Computed values

Ti₂Hf [P-6m2] was studied in SCAN, where its density of states within about 0.2 eV of the Fermi level equals 0.996 states/eV per atom and its mean Fermi velocity equals 2.513 10⁵ m/s. Within r2SCAN, Y2GaTe [R-3m] is found to have a density of states within about 0.2 eV of the Fermi level of 0.403 states/eV per atom, a mean Fermi velocity of 5.337 10⁵ m/s, a Drude plasma energy (mean over directions) of 3.326 eV, a Drude plasma energy (in the basal plane) of 3.835 eV, a Drude plasma energy (along c) of 1.946 eV and a resistivity times mean free path, ρλ (mean over directions) of 24.05 10⁻¹⁶ Ω m². Within r2SCAN+SOC, TiHfSe₂Te₂ [P3m1] is found to have a density of states within about 0.2 eV of the Fermi level of 0.286 states/eV per atom. Zr₂N [P-3m1] was studied in PBEsol, where its density of states within about 0.2 eV of the Fermi level equals 1.011 states/eV per atom, its mean Fermi velocity equals 2.574 10⁵ m/s, its Drude plasma energy (mean over directions) equals 4.056 eV, its Drude plasma energy (in the basal plane) equals 3.946 eV, its Drude plasma energy (along c) equals 4.266 eV and its resistivity times mean free path, ρλ (mean over directions) equals 9.207 10⁻¹⁶ Ω m². ZnSr₂Ba [P4mm] was studied in HSE06, where its density of states within about 0.2 eV of the Fermi level equals 1.105 states/eV per atom. InB3Sb4 [P-4m2] was studied in TASK, where its density of states within about 0.2 eV of the Fermi level equals 0.035 states/eV per atom. Hg₃Sb₂I₂ [P-1] was studied in r2SCAN+D4, where its density of states within about 0.2 eV of the Fermi level equals 0.063 states/eV per atom. Within LDA (VWN), PdCoSi [F-43m] (cell parameters taken from IrPdSi) is found to have a density of states within about 0.2 eV of the Fermi level of 0.751 states/eV per atom, a mean Fermi velocity of 3.756 10⁵ m/s and a largest spin moment on one atom of 0.000 μB. Within r2SCAN+SOC, α-NiS is found to have a density of states within about 0.2 eV of the Fermi level of 0.601 states/eV per atom. Within PBEsol, Mo4AuC2As [P-6m2] (on the lattice of Ta4AuC2As) is found to have a density of states within about 0.2 eV of the Fermi level of 0.669 states/eV per atom. Within LDA (VWN), AgPtZrMg [F-43m] is found to have a density of states within about 0.2 eV of the Fermi level of 0.701 states/eV per atom and a mean Fermi velocity of 4.235 10⁵ m/s. Within r2SCAN+SOC, Au₂Sr₄N [I4/mmm] is found to have a density of states within about 0.2 eV of the Fermi level of 0.475 states/eV per atom. AlB2-type NbB₂ ((10-10) biaxial strain, ε = -0.8%) was studied in PBEsol, where its density of states within about 0.2 eV of the Fermi level equals 0.323 states/eV per atom, its mean Fermi velocity equals 8.485 10⁵ m/s, its energy relative to the unstrained cell equals 2.804 meV/atom and its mean in-plane stress, positive in tension equals -5.460 GPa. Within optB88-vdW, La2CoNiO6 [R-3] is found to have a density of states within about 0.2 eV of the Fermi level of 0.647 states/eV per atom, a spin polarisation near the Fermi level of -48.83 % and a largest spin moment on one atom of 0.972 μB. Within AM05, ZrMoTi2Si4 [Pm] is found to have a density of states within about 0.2 eV of the Fermi level of 0.622 states/eV per atom. AgSrBa [I4mm] was studied in HISS, where its density of states within about 0.2 eV of the Fermi level equals 0.931 states/eV per atom. Within BLYP, AlAu₂Mg [P6₃/mmc] is found to have a density of states within about 0.2 eV of the Fermi level of 0.224 states/eV per atom. Ni₃IrHf₂ [R-3m] was studied in r2SCAN, where its density of states within about 0.2 eV of the Fermi level equals 0.725 states/eV per atom, its resistivity times mean free path, ρλ (mean over directions) equals 12.92 10⁻¹⁶ Ω m², its resistivity times mean free path, ρλ (in the basal plane) equals 13.04 10⁻¹⁶ Ω m² and its resistivity times mean free path, ρλ (along c) equals 12.69 10⁻¹⁶ Ω m². 1T-PdSe2 [P-3m1] (at 10 GPa) was studied in HSE12s, where its density of states within about 0.2 eV of the Fermi level equals 0.312 states/eV per atom and its mean Fermi velocity equals 6.098 10⁵ m/s. Within r2SCAN, In₃AuBa₂ [Cm] ((001) biaxial strain, ε = +3%) is found to have a density of states within about 0.2 eV of the Fermi level of 0.655 states/eV per atom, an energy relative to the unstrained cell of 11.18 meV/atom and a mean in-plane stress, positive in tension of 1.842 GPa. Cu3BiS4 [P-43m] was studied in HSE06, where its density of states within about 0.2 eV of the Fermi level equals 0.205 states/eV per atom, its shear modulus (Hill average) equals 25.68 GPa, its Young's modulus (Hill average) equals 68.63 GPa, its elastic constant C11 equals 91.09 GPa, its elastic constant C12 equals 59.13 GPa and its elastic constant C44 equals 35.30 GPa. Au₂Ti [I4/mmm] ([100] axis strained uniaxially by +2.4%) was studied in MS1, where its density of states within about 0.2 eV of the Fermi level equals 0.411 states/eV per atom, its mean Fermi velocity equals 3.185 10⁵ m/s, its spin polarisation near the Fermi level equals 41.45 %, its largest spin moment on one atom equals 0.377 μB, its energy relative to the unstrained cell equals -2.059 meV/atom and its uniaxial stress, positive in tension equals -1.178 GPa. Pt₂GeSi [Fm-3m] was studied in PBEsol, where its density of states within about 0.2 eV of the Fermi level equals 0.377 states/eV per atom, its mean Fermi velocity equals 8.984 10⁵ m/s, its shear modulus (Hill average) equals 16.66 GPa, its Young's modulus (Hill average) equals 48.53 GPa, its elastic constant C11 equals 207.5 GPa and its elastic constant C12 equals 177.5 GPa. Within HSE06, MgZrCu4 [F-43m] is found to have a density of states within about 0.2 eV of the Fermi level of 0.331 states/eV per atom. Within r2SCAN+SOC, AlGa₂ZnBa [I-4m2] is found to have a density of states within about 0.2 eV of the Fermi level of 0.324 states/eV per atom. Within PBEsol, NbPd4 [I4/m] is found to have a density of states within about 0.2 eV of the Fermi level of 0.785 states/eV per atom, a shear modulus (Hill average) of 79.60 GPa, a Young's modulus (Hill average) of 212.9 GPa, an elastic constant C11 of 304.6 GPa, an elastic constant C12 of 157.7 GPa and an elastic constant C13 of 187.6 GPa. RhKF₆ [R-3] was studied in LDA, where its density of states within about 0.2 eV of the Fermi level equals 0.794 states/eV per atom, its spin polarisation near the Fermi level equals -99.59 % and its largest spin moment on one atom equals 1.107 μB. Within HSE06, Ni2In3 [P-3m1] (+1.6% uniaxial strain along [11-20]) is found to have a density of states within about 0.2 eV of the Fermi level of 0.276 states/eV per atom, an energy relative to the unstrained cell of 1.818 meV/atom and a uniaxial stress, positive in tension of 2.058 GPa. Ti2B [R3m] was studied in PBEsol, where its density of states within about 0.2 eV of the Fermi level equals 0.725 states/eV per atom, its Drude plasma energy (mean over directions) equals 3.130 eV, its Drude plasma energy (in the basal plane) equals 3.644 eV, its Drude plasma energy (along c) equals 1.681 eV, its resistivity times mean free path, ρλ (mean over directions) equals 13.86 10⁻¹⁶ Ω m² and its resistivity times mean free path, ρλ (in the basal plane) equals 10.49 10⁻¹⁶ Ω m². GaAlNAs [P3m1] was studied in TM, where its density of states within about 0.2 eV of the Fermi level equals 0.140 states/eV per atom. Mg4AlSn [P4/mmm] was studied in r2SCAN+SOC, where its density of states within about 0.2 eV of the Fermi level equals 0.332 states/eV per atom. Within r2SCAN, Sn₂Pt₂Ba [I4/mmm] is found to have a density of states within about 0.2 eV of the Fermi level of 0.521 states/eV per atom.